Task: estimate the HSE06 result for Hf replacing Zr in ordered Zr0.5Ti0.5F3 [R-3m] (sublattice concentration 1/4).
Answer: net spin magnetisation per cell 0.000 μB and largest atomic spin magnetic moment 1.417 μB

Task: estimate the PET-OMat-S (machine-learned potential) result for CoAgAl2 [P-3m1].
Answer: ΔEf -0.19 eV atom⁻¹

Task: estimate the LDA result for an isolated sheet of CdGeBr4 [C2/m] (1 ML).
Answer: electron affinity χ 4.14 eV

Task: estimate the HSE06 result for the (100) surface plane of Sr2NiO3Cl [P4/nmm] (slab thickness = 9.5 Å).
Answer: workfunction 5.01 eV

Task: estimate the HSE06 result for Pt2PdNi3 [P3m1] (remark: doubtful: it includes the strain energy of another functional's geometry).
Answer: ΔEf -0.22 eV atom⁻¹

Task: estimate the PET-OMAD-S+D3(BJ) (machine-learned potential) result for ordered Cs2Ba0.5Sr0.5CdAs2 [I-42m].
Answer: isotropic aggregate VS 1.405 km s⁻¹ and Debye temperature derived from elastic moduli 146.0 K

Q: What does HSE06 give for Ag replacing Bi in Ti6ZnBi [P-6m2] (sublattice concentration 1/6)?
A: The energy of substitution is 1.14 eV.

Task: estimate the PET-OMat-S (machine-learned potential) result for Mn2Pd6Ag [C2/m] (remark: not the ground state).
Answer: B0 124 GPa

Task: estimate the r2SCAN+D3(BJ) result for a neutral native I interstitial in Ca2PbI6 [P-31m] (27-atom supercell, elemental reference states) (remark: doubtful).
Answer: formation energy E_f 1.50 eV

Task: estimate the r2SCAN+rVV10 result for the (110) surface of La4PdAg3 [P4/mmm] (7.9 Å film).
Answer: specific surface energy 1.00 J/m^2

Task: estimate the PET-OMat-S (machine-learned potential) result for CrIr2Zn [P4/mmm].
Answer: lowest q = 0 optical phonon frequency ν_opt (minus sign if imaginary) 94.64 1/cm

Q: What does HSE06 give for Zn replacing Al in Ta5Al3C [P-31m] (sublattice concentration 1/18)?
A: The energy of substitution is 0.80 eV.

Task: estimate the SOGGA11 result for a neutral O interstitial in PtNi5Al6 [Pmmm] (24-atom cell, from the pure elements) (remark: doubtful: it includes the strain energy of another functional's geometry).
Answer: formation energy E_f -0.27 eV

Task: estimate the PBEsol result for the (101) surface of Ti2Ni2Al [P4/mbm] (9.6 Å film).
Answer: specific surface energy 2.33 J/m^2

Q: What does HSE06 give for a (100)-oriented slab of Ni2InSn2 (thickness ≈ 9 Å, indexed as {100} in the underlying tetragonal cell, Sb substituted for the outermost Sn) (remark: doubtful)?
A: The near-Fermi-level density of states (DOS, window half-width ≈ 0.2 eV) is 0.403 states/eV per atom.

Task: estimate the HSE12s result for the (001) surface of TaVSi [Pnma] (7.8 Å film) (remark: doubtful: it includes the strain energy of another functional's geometry).
Answer: specific surface energy 3.24 J/m^2

Q: What does rVV10 give for Au replacing Sn in 4H-SnS2 (sublattice concentration 1/18)?
A: The net spin magnetisation per cell is 1 μB and the largest atomic spin magnetic moment is 0.247 μB.

Q: What does r2SCAN+SOC give for Mo replacing Ta in TiTa2W3 [P4/mmm] (sublattice concentration 1/8)?
A: The near-Fermi-level density of states (DOS, window half-width ≈ 0.4 eV) is 0.966 states/eV per atom.

Q: What does r²SCAN give for a neutral missing Se atom in a sheet of PdSeO3 (cell size N_atoms = 40)?
A: The net spin magnetisation per cell is 2 μB and the largest atomic spin magnetic moment is 0.494 μB.

Q: What does HSE06 give for the (010) surface plane of Ba3LaO4 [C2/m] (slab thickness = 3.8 Å)?
A: The near-Fermi-level density of states (DOS, window half-width ≈ 0.2 eV) is 0.345 states/eV per atom.

Q: What does evGW@r2SCAN give for a neutral native Zn interstitial in ordered Hg0.2Zn0.8S [I-4] (cell size N_atoms = 40) (remark: doubtful)?
A: The computed widest gap in the density of states around EF is 1.803 eV.

Q: What does optPBE-vdW give for BaMgBi2O5 [Immm]?
A: The hole effective mass (harmonic mean over directions) is 0.868 m₀.

Q: What does r²SCAN give for Re replacing Sb (next to 6 Se) in Sb2Se2Te [R3m] (sublattice concentration 1/14)?
A: The net spin magnetisation per cell is 2 μB and the largest atomic spin magnetic moment is 1.283 μB.

Q: What does LDA give for Zn replacing Ga (site 1 of 5) in InGa5PSb5 [P3m1] (sublattice concentration 1/20) (remark: doubtful)?
A: The net spin magnetisation per cell is 0.000 μB and the largest atomic spin magnetic moment is 0.000 μB.

Q: What does HSE06 give for AgGe2As3 [Cc]?
A: The computed energy separation between the highest filled and lowest empty states is 0.051 eV.

Task: estimate the HSE12s result for a neutral missing Sn atom in HfZrSn [Pnma] (cell size N_atoms = 24).
Answer: near-Fermi-level density of states (DOS, window half-width ≈ 0.4 eV) 0.751 states/eV per atom

Q: What does HSE06 give for As replacing Si (site 3 of 9) in ordered Sn0.25Si0.75 [P3m1] (sublattice concentration 1/27)?
A: The energy of substitution is 0.16 eV.

Task: estimate the N12 result for As substituting for Te in Cu2ZnSnSe3Te [Cm] (1 in 4) (remark: doubtful: it includes the strain energy of another functional's geometry).
Answer: energy of substitution 0.68 eV

Task: estimate the r²SCAN result for BiRhF6 [R-3].
Answer: computed widest gap in the density of states around EF 2.041 eV and computed energy separation between the highest filled and lowest empty states 2.041 eV

Q: What does HISS give for a neutral missing S atom (4-fold site) in Sc2HfS4 [Cmmm] (cell size N_atoms = 28)?
A: The near-Fermi-level density of states (DOS, window half-width ≈ 0.4 eV) is 0.328 states/eV per atom.

Q: What does PET-OMAD-S (machine-learned potential) give for LaZn2GeC [Cmcm]?
A: The ΔEf is -0.08 eV atom⁻¹.

Q: What does r²SCAN give for a (100)-oriented slab of V2Al3 (~9 Å slab cut parallel to the {310} planes of the cubic parent structure)?
A: The computed energy gap is 0.00 eV.